## a single Co adatom on one layer of pseudomorphic Cu on Mo(110)
RPBE results
remark: the same calculation in r2SCAN+rVV10 missed its lab check on metal adatoms; a lower site may have been missed; the adatom is metastable, as it's lower once it enters or rearranges the surface; it's partly embedded in the top layer; the added element's arrangement is assumed
Ead, free-atom reference (negative for exothermic adsorption): -2.911 eV